At the harmonic transition-state theory on r2SCAN+rVV10//rev-vdW-DF2 level, the surface reaction CCHC(C)O* + O* ⟶ CCC(C)O* + OH* on the Mo(110) slab (remark: the same calculation in rev-vdW-DF2 missed its lab check on barriers) shows a log10 of the forward rate constant in s⁻¹ (200 °C, per site at unit coverages) of -8.0, a log10 of the forward rate constant in s⁻¹ (300 °C, per site at unit coverages) of -4.3, a log10 of the forward rate constant in s⁻¹ (400 °C, per site at unit coverages) of -1.7 and a log10 of the backward rate constant in s⁻¹ (300 °C, per site at unit coverages) of 5.3.